DFT results

compound & system & functional & remark & standard deviation of the whole ESR pattern from In, Ga and H hyperfine splittings [mT] & standard deviation of the whole ESR pattern from In, Ga and H hyperfine splittings (without the nucleus that adds most) [mT] & participation ratio of the spin (as a share of a cell of about 170 atoms) \\
\hline
amorphous InGaZnO₄ cooled from the melt at 3 K/ps & O vacancy (charge +1; the missing O was bonded to 1 Ga and 3 Zn; nearest metals Ga at 1.9 Å, Zn at 2.1 Å, Zn at 2.8 Å, Zn at 3.1 Å and Ga at 3.3 Å) & LAK on r2SCAN geometries & not checked against measurements; a learned potential made the glass; it may ionize in a larger cell; this form is never the stable one in HSE06 & 91.7 & 7.3 & 0.032 \\